Simulation summary

| formula | symmetry | case | functional | result |
|---|---|---|---|---|
| rhombohedral cobalt hexafluorozirconate(01-12) surface | R-3m | terminated by a half-occupied layer of F, with CoZrF4 beneath | r2SCAN+U | Co magnetic moment (topmost sites, within atomic spheres) 2.62 Bohr magnetons |
| TaFeCoGa | F-43m | (110) surface, ending in TaFeCoGa over TaFeCoGa | r2SCAN | Co magnetic moment (topmost sites, within atomic spheres) 1.48 Bohr magnetons; Fe magnetic moment (topmost sites, within atomic spheres) 2.39 Bohr magnetons |
| CrV3Se6 | P-1 | (30-2) surface, ending in CrV3Se6 over CrV3Se6 | r2SCAN | Cr magnetic moment (topmost sites, within atomic spheres) 3.39 Bohr magnetons |
| cubic AlFeRu2(111) surface | Fm-3m | terminated by a half-occupied layer of Al, with Ru beneath | r2SCAN | Fe magnetic moment (topmost sites, within atomic spheres) 3.18 Bohr magnetons |
| tetragonal InMnPd6(112) surface | P4/mmm | InMnPd6-terminated, with InMnPd6 beneath | r2SCAN | Mn magnetic moment (topmost sites, within atomic spheres) 4.26 Bohr magnetons |
| monoclinic AgP2S6V(100) surface | P2/c | S-terminated, with 2 S beneath | r2SCAN+rVV10 | V magnetic moment (topmost sites, within atomic spheres) 1.63 Bohr magnetons |
| orthorhombic MnRhSi(101) surface | Pnma | MnSi-terminated, with Mn beneath | r2SCAN | Mn magnetic moment (topmost sites, within atomic spheres) 3.88 Bohr magnetons |
| ZnCoF6 | R-3 | (0001) surface, ending in half a plane of Zn over 3 F | r2SCAN+U | Co magnetic moment (topmost sites, within atomic spheres) 0.78 Bohr magnetons |
| B2 FeCo | Pm-3m | (111) surface, ending in half a plane of Fe over Co | r2SCAN | Fe magnetic moment (topmost sites, within atomic spheres) 3.18 Bohr magnetons; Co magnetic moment (topmost sites, within atomic spheres) 1.96 Bohr magnetons |
| monoclinic O29V12(401) surface | C2/m | terminated by O (out of VO), with O, V (out of VO) and O beneath | r2SCAN | V magnetic moment (topmost sites, within atomic spheres) 0.06 Bohr magnetons |
| cubic BaO3Sc(110) surface | Pm-3m | terminated by a half-occupied layer of O, with BaScO beneath | r2SCAN | O magnetic moment (topmost sites, within atomic spheres) 0.76 Bohr magnetons |
| rhombohedral B2FeInO6(01-12) surface | R-3 | terminated by a half-occupied layer of O, with a half-occupied layer of B2O2, a half-occupied layer of O and FeIn beneath | r2SCAN+U | Fe magnetic moment (topmost sites, within atomic spheres) 3.90 Bohr magnetons |
| Ba4FeTaO8 | Cmmm | (041) surface, ending in BaO over half a plane of Fe and 2 O | r2SCAN+U | Fe magnetic moment (topmost sites, within atomic spheres) 3.46 Bohr magnetons |
| SrMg2MnN4 | Pmn21 | (010) surface, ending in Mg2N2 over N | r2SCAN | Mn magnetic moment (topmost sites, within atomic spheres) 0.62 Bohr magnetons |
| MnAlF5 | Cmcm | (110) surface, ending in 2 F over Al | r2SCAN+U | Mn magnetic moment (topmost sites, within atomic spheres) 4.22 Bohr magnetons |
| trigonal CoO6SnTe(0001) surface | P-31c | terminated by a half-occupied layer of Co, with 3 O beneath | r2SCAN+U | Co magnetic moment (topmost sites, within atomic spheres) 2.48 Bohr magnetons |